Relaxed structures from a DFT study of interstitial H near the interface of amorphous HfO2 on amorphous In2O3

They can include metastable forms and reference structures, such as a clean host or a free molecule. Learned potentials proposed many of the starting structures, and made any amorphous part.

A periodic cell (HHf40In52O158, charge -1), relaxed in r2SCAN:
251
Lattice="11 0 0 0 11 0 0 0 26.2338" pbc="T T T"
O 10.898 9.507 0.038
Hf 7.718 8.165 0.211
Hf 5.572 5.52 0.307
O 9.518 7.174 0.287
O 5.845 9.494 0.267
O 10.972 4.577 0.419
O 3.877 6.474 0.537
In 9.831 0.244 0.626
O 1.073 0.847 0.58
In 1.794 5.702 0.596
O 7.735 0.89 0.736
O 2.717 3.697 0.996
O 2.798 9.688 1.141
In 5.736 0.369 1.389
In 0.762 2.915 1.412
In 4.332 8.311 1.42
O 3.786 1.293 1.599
O 6.493 7.218 1.647
O 8.669 9.368 1.674
O 9.906 1.992 1.89
In 10.716 8.346 1.915
In 7.935 2.882 2.036
O 5.574 4.635 2.087
O 1.499 7.264 2.091
In 2.131 0.168 2.464
O 6.104 2.044 2.635
In 4.191 3.095 2.694
O 1.02 4.767 2.89
O 8.247 4.731 3.04
O 0.205 10.199 3.09
O 5.627 10.177 3.214
O 1.373 1.966 3.29
In 7.485 9.179 3.33
In 6.486 5.951 3.447
O 4.258 7.505 3.395
In 10.154 5.339 3.609
O 10.005 7.455 3.733
In 2.36 6.452 3.79
In 10.287 1.419 3.908
O 8.251 1.992 4.08
O 3.499 4.528 4.175
O 7.149 7.583 4.507
O 2.693 10.562 4.494
In 6.342 0.952 4.555
O 4.341 2.011 4.634
O 10.425 3.421 4.739
In 1.57 3.615 4.663
In 4.245 9.05 4.847
O 7.909 10.432 4.925
In 0.813 9.607 5.063
O 2.245 8.049 5.283
O 6.413 5.014 5.404
In 8.302 3.583 5.496
O 1.261 5.593 5.561
In 8.955 7.518 5.643
O 10.714 0.472 5.691
O 9.236 5.489 5.677
In 4.797 3.719 5.809
In 3.208 0.873 6.124
O 5.116 10.697 6.131
O 6.685 2.397 6.195
O 1.828 2.549 6.43
O 10.371 8.881 6.464
O 4.631 7.914 6.62
In 9.001 10.543 6.656
In 10.754 4.931 7.033
In 2.626 6.716 6.986
In 6.021 6.33 7.142
O 4.181 5.192 7.233
O 7.594 7.881 7.19
O 4.215 2.335 7.448
O 9.625 3.087 7.403
In 0.329 1.575 7.532
O 1.884 10.868 7.556
In 6.006 1.349 7.836
In 5.748 9.315 7.866
O 7.413 10.76 8.046
O 1.578 4.999 8.121
O 10.101 6.453 8.32
O 10.133 0.082 8.39
In 2.961 3.578 8.546
O 7.287 5.123 8.58
O 1.704 7.667 8.565
In 0.363 9.226 8.574
O 4.699 10.925 8.94
In 8.276 7.136 9.082
O 5.915 7.598 9.072
O 1.514 2.122 9.346
In 8.694 3.459 9.334
In 2.66 0.291 9.563
O 6.621 2.363 9.564
In 0.735 6.023 9.731
O 9.553 8.839 9.676
O 10.473 4.301 9.932
In 8.636 10.787 9.99
O 4.029 4.145 10.193
In 6.017 4.457 10.152
O 1.353 9.937 10.396
O 9.309 1.787 10.618
O 6.67 9.966 10.737
In 5.605 0.773 10.795
In 0.362 2.849 11.1
In 5.63 7.983 11.108
O 7.901 7.283 11.162
O 3.637 1.049 11.283
O 7.806 4.23 11.291
O 3.519 7.428 11.259
O 0.435 7.121 11.439
O 1.664 4.74 11.508
O 5.708 5.891 11.68
In 9.669 8.245 11.794
In 1.946 8.607 11.895
In 3.64 5.418 11.977
O 8.979 10.264 12.046
In 8.271 2.561 12.435
O 6.697 1.171 12.468
O 1.085 1.698 12.746
In 7.636 5.841 12.714
O 10.212 3.672 12.855
In 3.132 2.181 12.961
In 0.235 5.494 12.968
O 4.465 3.707 13.101
O 5.75 8.699 13.086
O 0.168 8.978 13.246
In 7.123 10.241 13.193
O 9.467 6.748 13.393
O 3.073 9.122 13.571
In 10.23 10.786 13.615
O 9.257 1.574 14.015
O 7.211 3.397 14.207
O 3.943 6.117 14.162
O 1.54 4.067 14.261
O 6.652 5.949 14.532
O 3.717 1.067 14.617
Hf 0.171 2.653 14.556
O 8.797 9.377 14.596
Hf 4.512 8.133 14.687
Hf 5.415 4.26 14.815
O 0.782 6.472 14.775
In 2.267 10.535 14.848
O 6.912 0.318 15.144
O 0.47 0.589 15.067
Hf 10.389 7.932 15.129
Hf 2.446 5.547 15.541
O 6.31 8.43 15.611
Hf 7.989 2.141 15.654
O 9.704 3.552 15.684
O 1.048 8.965 15.698
O 3.612 3.856 15.908
O 4.004 9.753 16.007
Hf 4.989 0.615 16.21
O 9.131 6.393 16.176
O 5.937 2.592 16.288
O 3.251 7.297 16.322
Hf 7.126 6.797 16.422
Hf 8.042 9.945 16.494
O 9.213 0.677 16.579
O 0.992 2.435 16.56
O 5.708 5.331 16.721
O 9.798 8.904 16.89
H 2.049 10.861 16.857
Hf 9.397 4.689 17.289
Hf 2.198 8.74 17.304
Hf 0.186 0.7 17.373
O 1.833 5.028 17.401
O 8.072 3.17 17.523
O 6.329 10.777 17.524
Hf 2.625 3.094 17.611
O 3.789 1.135 17.712
O 7.477 8.323 17.754
Hf 6.28 3.968 18.026
O 0.783 7.401 18.058
O 7.675 5.589 18.263
O 0.758 10.029 18.403
O 4.437 3.453 18.562
O 10.66 4.433 18.761
O 8.595 10.251 18.829
O 1.572 1.593 18.903
Hf 10.222 8.705 18.931
O 10.149 1.524 19.025
O 3.187 9.116 19.132
Hf 6.63 9.674 19.145
Hf 1.275 5.827 19.306
Hf 3.019 0.192 19.469
O 5.818 7.892 19.512
O 2.156 3.844 19.628
O 3.207 6.216 19.659
O 9.114 7.243 19.89
O 5.01 10.714 19.988
Hf 0.278 2.91 20.092
O 6.159 4.494 20.099
Hf 7.19 6.45 20.187
Hf 9.003 0.568 20.447
Hf 4.115 3.712 20.519
Hf 4.024 7.705 20.52
O 7.232 1.824 20.608
O 0.526 7.568 20.57
O 10.387 9.969 20.578
O 3.707 1.72 20.807
O 0.315 4.974 21.145
O 7.248 10.273 21.074
O 9.635 2.493 21.322
O 8.451 5.174 21.296
O 1.976 10.764 21.255
O 5.471 6.644 21.543
Hf 5.69 0.798 21.576
Hf 7.468 3.522 21.824
Hf 9.928 6.58 21.804
Hf 0.869 9.149 21.816
O 1.126 2.5 21.988
O 3.211 4.722 21.995
O 7.823 7.622 21.985
O 2.824 8.097 22.088
O 5.397 2.886 22.159
O 9.257 0.215 22.475
O 10.027 8.534 22.713
Hf 2.502 1.096 22.841
O 4.281 10.962 22.757
Hf 8.081 9.577 22.896
Hf 1.331 4.495 22.982
O 6.494 4.798 23.227
O 0.698 6.517 23.153
Hf 10.262 1.823 23.281
Hf 6.496 6.819 23.355
O 6.787 0.349 23.533
O 8.239 2.812 23.511
Hf 4.463 4.412 23.616
O 6.191 8.855 23.653
O 0.829 0.605 23.808
O 3.042 2.829 23.834
O 9.252 6.295 23.9
O 1.182 9.049 23.88
O 10.781 3.701 23.989
O 4.588 6.444 24.021
Hf 2.647 7.318 24.034
O 2.502 5.238 24.496
Hf 5.046 10.323 24.547
Hf 10.48 7.878 24.712
O 8.604 9.062 24.834
O 3.151 0.445 24.891
O 3.547 8.925 24.95
O 9.403 1.204 25.056
Hf 7.459 1.796 25.095
In 9.405 4.745 25.307
O 6.909 6.583 25.417
O 4.992 3.903 25.518
O 5.502 1.153 25.591
O 1.273 7.341 25.616
Hf 1.806 10.11 25.589
In 3.567 2.265 25.884
O 7.839 3.619 26.188

A periodic cell (HHf40In52O158, net moment 1 μB), relaxed in r2SCAN:
251
Lattice="11 0 0 0 11 0 0 0 26.2338" pbc="T T T"
O 10.875 9.505 0.02
O 9.504 7.147 0.248
Hf 7.697 8.171 0.227
O 5.846 9.495 0.231
Hf 5.531 5.534 0.322
O 10.983 4.588 0.428
O 3.849 6.512 0.522
In 9.827 0.253 0.627
O 1.068 0.843 0.566
O 7.733 0.878 0.728
In 1.778 5.727 0.66
O 2.716 3.706 0.987
O 2.801 9.695 1.127
In 5.735 0.366 1.384
In 0.766 2.919 1.419
In 4.34 8.328 1.465
O 3.782 1.293 1.585
O 6.463 7.231 1.645
O 8.668 9.338 1.671
O 9.907 1.996 1.882
In 10.713 8.355 1.928
In 7.939 2.897 2.041
O 5.558 4.64 2.085
O 1.504 7.295 2.124
In 2.138 0.165 2.471
O 6.109 2.043 2.622
In 4.193 3.083 2.7
O 1.034 4.78 2.896
O 8.259 4.775 2.967
O 0.196 10.212 3.076
O 5.615 10.146 3.177
O 1.376 1.965 3.285
In 7.482 9.172 3.342
O 4.256 7.479 3.414
In 6.489 5.942 3.452
In 10.152 5.331 3.61
O 10.024 7.454 3.747
In 2.359 6.445 3.825
In 10.285 1.412 3.908
O 8.254 2.021 4.074
O 3.509 4.5 4.185
In 6.351 0.948 4.548
O 7.155 7.572 4.518
O 2.688 10.541 4.49
O 4.355 1.974 4.63
O 10.442 3.416 4.74
In 1.585 3.598 4.672
In 4.239 9.023 4.865
O 7.925 10.453 4.902
In 0.804 9.582 5.048
O 2.242 8.039 5.323
O 6.43 4.98 5.395
In 8.316 3.562 5.537
O 1.296 5.57 5.589
O 10.73 0.463 5.693
O 9.245 5.473 5.684
In 8.966 7.504 5.653
In 4.815 3.681 5.81
In 3.222 0.837 6.124
O 5.122 10.65 6.131
O 6.701 2.368 6.211
O 1.851 2.539 6.459
O 10.381 8.868 6.481
O 4.636 7.862 6.624
In 9.017 10.534 6.646
In 10.784 4.911 7.023
In 2.65 6.705 7.027
In 6.033 6.286 7.129
O 7.597 7.844 7.212
O 4.195 5.14 7.253
O 9.662 3.061 7.414
In 0.35 1.539 7.543
O 4.238 2.276 7.451
O 1.897 10.834 7.591
In 6.028 1.3 7.843
In 5.769 9.274 7.849
O 7.438 10.719 8.036
O 1.585 4.995 8.161
O 10.162 6.475 8.287
O 10.16 0.042 8.408
In 2.959 3.539 8.488
O 7.321 5.087 8.567
In 0.391 9.194 8.582
O 1.785 7.663 8.673
O 4.73 10.875 8.972
In 8.33 7.084 9.063
O 5.868 7.547 9.067
In 8.713 3.405 9.322
O 1.539 2.091 9.385
In 2.687 0.246 9.572
O 6.664 2.302 9.583
In 0.713 6.03 9.747
O 9.601 8.791 9.729
O 10.437 4.334 9.96
In 8.68 10.745 9.984
In 6.043 4.395 10.11
O 4.049 4.033 10.167
O 1.354 9.931 10.488
O 9.38 1.744 10.651
O 6.786 9.941 10.716
In 5.66 0.699 10.811
In 0.382 2.875 11.074
O 7.932 7.193 11.143
In 5.797 7.932 11.075
O 7.822 4.174 11.278
O 3.674 0.851 11.353
O 1.634 4.717 11.508
O 0.475 7.13 11.507
O 5.714 5.79 11.675
O 3.692 7.403 11.761
In 9.663 8.22 11.836
In 3.641 5.228 11.905
In 1.988 8.588 11.933
O 9.065 10.261 12.113
In 8.302 2.526 12.413
O 6.729 1.145 12.511
In 7.644 5.744 12.73
O 1.034 1.605 12.756
O 10.227 3.642 12.859
In 3.155 1.966 12.988
In 0.198 5.495 12.992
O 5.939 8.687 13.026
O 4.458 3.505 13.103
In 10.597 0.016 13.274
In 7.252 10.272 13.303
O 9.431 6.737 13.403
O 0.157 9.017 13.374
O 3.117 9.085 13.665
O 9.292 1.555 14.038
O 3.829 5.802 14.077
O 7.23 3.609 14.182
Hf 4.551 7.732 14.158
O 1.486 4.046 14.258
O 6.416 6.177 14.41
Hf 0.132 2.672 14.615
O 3.731 0.901 14.683
Hf 5.301 4.296 14.776
O 0.674 6.468 14.834
O 8.598 9.24 14.782
In 2.297 10.392 14.996
O 0.558 0.565 15.149
O 6.944 0.435 15.197
Hf 10.381 8.052 15.188
Hf 7.981 2.294 15.606
Hf 2.338 5.513 15.552
O 9.694 3.69 15.669
O 5.659 8.371 15.68
O 1.149 8.887 15.827
O 3.544 3.834 15.941
O 3.248 7.251 16.141
O 9.048 6.579 16.193
Hf 4.991 0.812 16.302
O 5.902 2.687 16.25
Hf 6.971 6.966 16.34
H 4.579 9.213 16.284
O 9.211 0.925 16.63
O 0.913 2.503 16.612
O 5.658 5.399 16.637
O 3.846 9.879 16.554
Hf 8.136 10.19 16.562
O 9.952 9.235 16.982
Hf 9.334 4.852 17.272
Hf 0.129 0.854 17.45
O 1.753 5.098 17.426
Hf 2.285 8.473 17.423
O 8.014 3.324 17.468
O 6.319 10.93 17.549
O 7.409 8.513 17.552
O 3.636 1.27 17.68
Hf 2.567 3.164 17.688
Hf 6.23 4.101 18.005
O 1.428 10.381 17.977
O 0.666 7.447 18.129
O 7.564 5.743 18.213
O 4.397 3.55 18.562
O 10.567 4.522 18.77
O 8.536 10.3 18.852
O 1.47 1.705 18.976
Hf 10.133 8.687 18.973
O 10.055 1.604 19.056
Hf 6.558 9.714 19.122
O 3.113 9.046 19.274
Hf 2.904 0.158 19.401
Hf 1.2 5.843 19.388
O 5.79 7.906 19.447
O 3.135 6.323 19.566
O 2.113 3.921 19.666
O 8.985 7.351 19.835
O 4.942 10.746 19.908
Hf 0.203 2.984 20.14
O 6.145 4.518 20.087
Hf 7.119 6.466 20.223
Hf 8.929 0.621 20.445
O 10.553 10.037 20.373
Hf 4.096 3.699 20.541
O 7.198 1.83 20.587
O 0.433 7.544 20.606
Hf 4.006 7.694 20.567
O 3.663 1.737 20.78
O 7.181 10.274 21.052
O 0.273 4.984 21.175
O 1.968 10.776 21.243
O 9.563 2.54 21.344
O 8.441 5.195 21.255
Hf 5.618 0.806 21.535
O 5.476 6.666 21.544
Hf 7.461 3.53 21.815
Hf 0.878 9.153 21.817
Hf 9.872 6.601 21.859
O 1.077 2.522 21.989
O 3.198 4.764 21.974
O 7.808 7.627 21.996
O 5.377 2.887 22.137
O 2.756 8.068 22.096
O 9.278 0.187 22.396
O 10.008 8.584 22.67
O 4.256 10.964 22.734
Hf 2.474 1.112 22.832
Hf 8.029 9.604 22.903
Hf 1.306 4.495 23.02
O 6.475 4.808 23.19
O 0.625 6.509 23.197
Hf 10.222 1.836 23.291
Hf 6.517 6.821 23.403
O 6.775 0.338 23.514
O 8.193 2.786 23.495
Hf 4.445 4.435 23.615
O 6.148 8.853 23.624
O 0.8 0.618 23.783
O 3.005 2.857 23.811
O 9.179 6.317 23.88
O 1.161 9.058 23.88
O 10.736 3.714 24.001
O 4.588 6.457 24.017
Hf 2.632 7.327 24.074
O 2.502 5.252 24.486
Hf 5.032 10.329 24.541
Hf 10.464 7.905 24.711
O 8.564 9.043 24.813
O 3.131 0.465 24.865
O 3.53 8.946 24.931
O 9.374 1.162 25.024
Hf 7.44 1.805 25.109
In 9.395 4.82 25.368
O 6.902 6.565 25.436
O 4.985 3.914 25.501
O 5.489 1.159 25.577
O 1.254 7.346 25.629
Hf 1.796 10.128 25.601
In 3.557 2.275 25.879
O 7.854 3.608 26.175

A periodic cell (HHf40In52O158, charge -1), relaxed in r2SCAN:
251
Lattice="11 0 0 0 11 0 0 0 26.2338" pbc="T T T"
O 9.52 7.159 0.233
Hf 7.701 8.162 0.189
O 5.881 9.487 0.159
Hf 5.559 5.523 0.309
O 10.988 4.597 0.37
In 1.816 5.714 0.542
O 3.894 6.517 0.527
O 1.047 0.842 0.551
In 9.832 0.246 0.664
O 7.714 0.893 0.747
O 2.7 3.7 0.969
O 2.8 9.672 1.089
In 5.705 0.345 1.366
In 0.736 2.933 1.401
In 4.385 8.348 1.496
O 3.757 1.287 1.569
O 6.469 7.195 1.591
O 8.647 9.362 1.62
O 9.869 2.028 1.901
In 10.711 8.327 1.862
In 7.877 2.898 2.048
O 1.49 7.231 2.043
O 5.589 4.581 2.056
In 2.103 0.148 2.438
O 6.082 1.967 2.666
In 4.188 3.062 2.683
O 0.949 4.725 2.873
O 5.443 9.931 2.985
O 0.173 10.179 2.995
O 8.158 4.729 3.133
O 1.318 1.948 3.27
In 7.43 9.239 3.277
O 4.293 7.355 3.426
In 6.283 6.018 3.458
In 10.103 5.369 3.575
In 2.339 6.415 3.738
O 10.001 7.476 3.692
In 10.243 1.498 3.948
O 8.214 2.056 4.107
O 3.486 4.499 4.125
O 7.094 7.634 4.44
O 2.639 10.561 4.472
In 6.317 1.015 4.647
O 4.324 2.003 4.648
In 1.582 3.583 4.618
In 4.194 9.017 4.821
O 10.41 3.482 4.858
O 7.815 10.48 4.889
In 0.734 9.582 4.982
O 2.205 8.048 5.194
In 8.132 3.742 5.373
O 6.309 5.07 5.403
O 1.288 5.589 5.502
In 8.865 7.58 5.572
O 10.665 0.466 5.682
O 9.183 5.563 5.655
In 4.734 3.713 5.834
In 3.185 0.849 6.128
O 5.067 10.654 6.083
O 6.662 2.463 6.268
O 1.822 2.548 6.408
O 10.309 8.885 6.45
In 8.931 10.561 6.649
O 4.541 7.913 6.654
In 10.765 4.847 6.817
In 2.593 6.734 6.907
O 7.519 7.921 7.15
O 4.092 5.192 7.216
In 5.934 6.344 7.192
In 0.3 1.607 7.532
O 4.184 2.316 7.49
O 9.754 3.144 7.606
O 1.857 10.9 7.607
In 5.665 9.377 7.846
In 6.026 1.458 7.988
O 1.478 4.995 8.089
O 7.374 10.792 8.104
O 10.084 0.112 8.392
O 1.553 7.702 8.423
In 2.931 3.628 8.537
O 9.795 6.015 8.454
In 0.391 9.395 8.504
O 7.186 5.172 8.607
O 4.694 10.947 9.034
In 8.155 7.251 9.061
O 5.922 7.709 9.125
O 1.491 2.153 9.356
In 9.004 4.013 9.376
In 0.602 6.173 9.53
In 2.682 0.362 9.598
O 9.594 8.809 9.642
O 6.476 2.315 9.806
In 8.615 10.848 10.003
O 4.049 4.341 10.09
In 6.068 4.383 10.203
O 1.365 9.958 10.394
O 10.7 4.521 10.511
O 9.387 1.837 10.625
In 5.498 0.81 10.979
O 6.633 10.014 10.954
In 0.384 2.633 11.14
O 7.914 7.315 11.197
In 5.713 7.992 11.198
O 7.938 4.294 11.27
O 3.625 7.401 11.326
O 3.517 1.145 11.398
O 0.593 7.04 11.397
In 9.747 8.208 11.709
O 5.786 5.856 11.758
In 2.013 8.583 11.793
O 1.965 4.168 11.904
In 3.718 5.36 11.941
O 9.018 10.213 12.081
In 8.324 2.563 12.374
O 6.726 1.228 12.586
In 0.259 5.306 12.69
O 0.924 1.403 12.847
In 7.687 5.832 12.765
In 2.955 2.401 13.034
O 10.266 3.529 12.973
O 4.596 3.653 13.148
O 0.202 8.953 13.197
In 7.181 10.282 13.211
O 9.567 6.695 13.302
O 5.848 8.667 13.287
In 10.426 10.877 13.437
O 3.049 9.039 13.539
O 9.21 1.492 14.021
O 3.989 6.025 14.136
O 7.295 3.632 14.15
O 1.647 3.742 14.42
O 0.884 6.315 14.485
O 3.632 1.036 14.576
O 6.752 6.16 14.618
Hf 4.422 8.017 14.606
Hf 0.12 2.543 14.672
Hf 5.444 4.367 14.796
In 2.212 10.455 14.781
Hf 10.51 7.796 14.916
O 8.899 9.222 14.885
O 6.953 0.335 15.199
O 0.465 0.461 15.229
Hf 2.422 5.423 15.49
Hf 7.949 2.253 15.555
O 9.703 3.622 15.659
O 1.081 8.773 15.704
O 3.679 3.881 15.976
O 5.96 8.314 16
O 3.808 9.727 16.007
Hf 4.916 0.686 16.11
O 5.924 2.605 16.2
O 9.335 6.489 16.24
O 3.297 7.152 16.262
Hf 7.269 6.838 16.497
O 9.191 0.995 16.592
H 5.79 9.086 16.601
Hf 8.251 10.209 16.593
O 0.909 2.406 16.67
O 5.77 5.395 16.727
Hf 9.442 4.691 17.293
O 1.714 5.037 17.341
Hf 2.32 8.555 17.301
O 10.179 9.781 17.301
O 6.089 10.45 17.345
Hf 0.108 0.702 17.494
O 8.03 3.246 17.468
O 3.708 1.189 17.595
Hf 2.59 3.095 17.634
O 7.971 8.426 17.707
O 1.676 10.437 17.839
Hf 6.258 4.012 18.008
O 0.734 7.467 18.098
O 7.721 5.642 18.233
O 4.437 3.418 18.563
O 10.631 4.448 18.811
O 8.243 10.666 18.787
Hf 10.115 8.544 18.886
O 1.53 1.636 19.008
O 10.101 1.575 19.085
O 3.259 9.017 19.144
Hf 6.536 9.705 19.136
Hf 1.251 5.806 19.337
O 5.891 7.821 19.332
Hf 2.968 0.149 19.36
O 2.152 3.881 19.608
O 3.192 6.224 19.561
O 9.053 7.207 19.915
O 4.995 10.793 19.889
Hf 0.265 2.924 20.147
O 6.159 4.494 20.073
Hf 7.167 6.412 20.227
O 10.462 9.93 20.254
Hf 8.909 0.645 20.43
Hf 4.111 3.675 20.521
Hf 4.043 7.653 20.483
O 7.196 1.839 20.623
O 0.487 7.482 20.559
O 3.679 1.719 20.804
O 7.162 10.242 21.082
O 0.332 4.939 21.165
O 1.952 10.734 21.185
O 8.466 5.133 21.285
O 9.586 2.514 21.361
O 5.494 6.674 21.497
Hf 5.637 0.801 21.568
Hf 0.869 9.114 21.739
Hf 9.916 6.537 21.829
Hf 7.473 3.509 21.853
O 1.109 2.482 21.988
O 3.207 4.734 21.967
O 7.814 7.589 21.992
O 2.782 8.054 21.997
O 5.381 2.877 22.164
O 9.312 0.141 22.38
O 10.022 8.535 22.62
O 4.255 10.922 22.71
Hf 2.485 1.07 22.81
Hf 8.053 9.569 22.867
Hf 1.333 4.454 23.01
O 6.474 4.81 23.18
O 0.679 6.487 23.158
Hf 10.232 1.789 23.299
Hf 6.491 6.829 23.378
O 6.78 0.346 23.511
O 8.217 2.795 23.536
Hf 4.455 4.408 23.604
O 6.156 8.852 23.593
O 0.815 0.595 23.784
O 2.999 2.832 23.798
O 1.174 9.049 23.795
O 9.242 6.284 23.87
O 10.763 3.67 23.983
O 4.569 6.448 23.956
Hf 2.633 7.322 23.987
O 2.506 5.242 24.494
Hf 5.035 10.307 24.533
Hf 10.476 7.889 24.671
O 3.136 0.442 24.849
O 8.577 9.008 24.77
O 3.529 8.929 24.865
O 9.368 1.124 25.034
Hf 7.437 1.778 25.12
In 9.392 4.764 25.317
O 6.914 6.549 25.391
O 4.978 3.906 25.491
O 5.477 1.153 25.571
O 1.286 7.385 25.574
Hf 1.795 10.088 25.56
In 3.534 2.26 25.864
O 7.838 3.608 26.185
O 10.872 9.505 26.199

A periodic cell (HHf40In52O158, charge -1), relaxed in r2SCAN:
251
Lattice="11 0 0 0 11 0 0 0 26.2338" pbc="T T T"
O 5.898 9.475 0.141
O 9.53 7.131 0.21
Hf 7.704 8.145 0.184
Hf 5.544 5.528 0.304
O 0.006 4.585 0.361
O 3.881 6.519 0.524
O 1.041 0.844 0.556
In 1.817 5.711 0.563
In 9.841 0.239 0.67
O 7.731 0.857 0.735
O 2.708 3.691 0.971
O 2.805 9.678 1.082
In 5.72 0.34 1.349
In 0.738 2.927 1.401
In 4.382 8.346 1.504
O 3.776 1.287 1.569
O 6.444 7.203 1.58
O 8.654 9.319 1.626
O 9.852 2.032 1.917
In 10.718 8.318 1.863
O 1.507 7.246 2.045
In 7.88 2.954 2.056
O 5.601 4.575 2.05
In 2.102 0.155 2.428
O 6.114 1.958 2.651
In 4.204 3.065 2.679
O 0.967 4.745 2.874
O 8.218 4.87 2.879
O 5.434 9.93 2.966
O 0.178 10.178 2.978
O 1.316 1.956 3.27
In 7.415 9.256 3.271
In 6.39 5.985 3.439
O 4.289 7.373 3.434
In 10.097 5.351 3.569
In 2.348 6.436 3.748
O 10.069 7.475 3.722
In 10.222 1.547 3.959
O 3.509 4.505 4.125
O 8.208 2.215 4.165
O 7.122 7.638 4.429
O 2.633 10.588 4.473
In 6.342 1.072 4.648
In 1.606 3.597 4.61
O 4.35 2.021 4.652
In 4.186 9.038 4.806
O 7.846 10.553 4.832
O 10.455 3.51 4.873
In 0.725 9.594 4.963
O 2.204 8.077 5.204
O 6.382 5.042 5.41
O 1.35 5.602 5.528
O 9.198 5.567 5.642
In 8.898 7.588 5.556
O 10.648 0.495 5.675
In 8.227 3.681 5.678
In 4.755 3.738 5.835
In 3.183 0.87 6.127
O 5.066 10.666 6.079
O 6.651 2.438 6.335
O 1.819 2.572 6.412
O 10.313 8.916 6.448
O 4.557 7.921 6.632
In 8.92 10.568 6.636
In 10.809 4.922 6.83
In 2.624 6.77 6.922
O 7.545 7.941 7.126
O 4.12 5.21 7.227
In 5.967 6.361 7.163
In 0.286 1.646 7.515
O 4.167 2.334 7.494
O 9.67 3.213 7.54
O 1.847 10.944 7.622
In 5.655 9.393 7.827
In 5.983 1.45 8.028
O 1.483 5.03 8.135
O 7.367 10.802 8.097
O 10.074 0.161 8.378
O 9.816 6.051 8.444
O 1.556 7.737 8.419
In 2.937 3.658 8.545
In 0.398 9.435 8.511
O 7.197 5.175 8.613
In 8.179 7.291 9.044
O 5.93 7.717 9.081
O 4.67 10.946 9.051
O 1.458 2.206 9.363
In 8.984 4.033 9.409
In 2.657 0.41 9.613
In 0.606 6.235 9.562
O 9.616 8.834 9.627
O 6.443 2.338 9.826
In 8.621 10.906 9.975
O 4.015 4.35 10.135
In 6.039 4.413 10.208
O 1.359 9.996 10.42
O 10.654 4.611 10.547
O 9.371 1.955 10.597
O 6.639 10.02 10.932
In 5.492 0.809 10.997
In 5.67 8.025 11.135
In 0.378 2.733 11.156
O 3.581 7.439 11.25
O 7.918 7.371 11.164
O 7.89 4.337 11.318
O 3.514 1.196 11.403
O 0.591 7.107 11.436
O 5.747 5.917 11.73
In 9.755 8.261 11.727
In 2.032 8.646 11.845
O 1.912 4.26 11.967
In 3.681 5.436 11.964
O 9.088 10.286 11.985
In 8.303 2.604 12.412
O 6.77 1.199 12.555
In 0.172 5.403 12.746
In 7.646 5.941 12.733
O 0.91 1.472 12.848
O 10.236 3.583 13.013
In 2.949 2.418 13.051
O 4.538 3.743 13.172
O 5.882 8.624 13.21
In 7.239 10.248 13.167
O 9.517 6.796 13.337
O 0.238 9.003 13.282
In 10.437 10.916 13.407
O 3.184 9.147 13.51
O 9.215 1.497 14.046
O 7.237 3.489 14.211
O 3.886 6.176 14.216
O 1.618 3.765 14.459
O 3.625 1.074 14.612
O 6.693 6.021 14.596
O 0.747 6.326 14.614
Hf 4.579 8.13 14.648
O 8.78 9.305 14.623
Hf 0.085 2.555 14.668
Hf 5.437 4.296 14.838
In 2.254 10.447 14.799
Hf 10.483 7.947 15.053
O 6.877 0.315 15.151
O 0.475 0.444 15.232
Hf 2.353 5.399 15.451
Hf 7.923 2.174 15.62
O 9.668 3.567 15.708
O 1.327 8.656 15.669
O 6.195 8.415 15.858
O 3.644 3.885 15.985
O 3.865 9.719 16.051
Hf 4.915 0.622 16.163
O 9.25 6.494 16.231
O 5.895 2.597 16.263
Hf 8.09 10.044 16.449
Hf 7.182 6.826 16.45
O 9.129 0.796 16.607
O 3.505 7.072 16.57
O 0.867 2.389 16.685
O 5.674 5.413 16.777
O 10.087 9.319 16.841
H 4.157 6.55 17.072
Hf 9.399 4.708 17.301
O 1.708 5.048 17.331
Hf 0.067 0.718 17.439
Hf 2.246 8.552 17.428
O 8.022 3.209 17.502
O 6.25 10.706 17.467
O 3.65 1.147 17.617
Hf 2.573 3.099 17.647
O 7.872 8.354 17.745
O 1.528 10.382 17.885
Hf 6.245 3.98 18.024
O 0.678 7.482 18.14
O 7.675 5.606 18.239
O 4.412 3.4 18.565
O 10.615 4.446 18.8
Hf 9.911 8.608 18.774
O 8.507 10.36 18.796
O 1.508 1.634 19.003
O 10.072 1.567 19.043
Hf 6.583 9.669 19.101
O 3.203 9.041 19.213
O 5.85 7.823 19.34
Hf 2.953 0.151 19.398
Hf 1.217 5.809 19.367
O 3.169 6.271 19.517
O 2.144 3.885 19.61
O 9.092 7.167 19.875
O 4.992 10.717 19.909
Hf 0.252 2.91 20.141
O 6.143 4.457 20.076
Hf 7.17 6.391 20.206
O 10.532 9.876 20.203
Hf 8.948 0.586 20.422
Hf 4.109 3.64 20.531
Hf 4.05 7.644 20.509
O 7.221 1.785 20.575
O 0.548 7.378 20.654
O 3.676 1.684 20.786
O 7.216 10.228 21.027
O 0.313 4.886 21.18
O 1.946 10.728 21.212
O 9.594 2.469 21.343
O 8.451 5.108 21.262
Hf 5.654 0.753 21.549
O 5.505 6.633 21.493
Hf 0.866 9.074 21.709
Hf 7.475 3.465 21.823
Hf 9.922 6.505 21.826
O 7.82 7.574 21.948
O 1.107 2.452 21.989
O 3.212 4.716 21.96
O 2.806 8.029 22.032
O 5.393 2.829 22.137
O 9.352 0.097 22.355
O 10.029 8.505 22.603
O 4.263 10.912 22.709
Hf 2.485 1.044 22.825
Hf 8.059 9.539 22.855
Hf 1.33 4.424 23.026
O 6.481 4.763 23.168
O 0.64 6.43 23.217
Hf 10.239 1.765 23.297
Hf 6.54 6.78 23.371
O 6.796 0.294 23.475
O 8.216 2.731 23.495
Hf 4.461 4.394 23.606
O 6.164 8.809 23.568
O 0.825 0.583 23.821
O 3.002 2.819 23.796
O 9.182 6.27 23.846
O 1.173 9.024 23.786
O 10.749 3.647 23.987
O 4.606 6.422 23.974
Hf 2.652 7.303 24.003
O 2.527 5.224 24.488
Hf 5.052 10.279 24.52
Hf 10.486 7.865 24.659
O 8.581 8.98 24.753
O 3.151 0.424 24.855
O 3.539 8.914 24.866
O 9.379 1.092 25.023
Hf 7.456 1.76 25.117
In 9.395 4.782 25.332
O 6.927 6.519 25.397
O 5.496 1.134 25.547
O 4.982 3.893 25.493
Hf 1.793 10.072 25.548
O 1.298 7.38 25.581
In 3.544 2.248 25.863
O 7.861 3.569 26.153
O 10.873 9.492 26.196
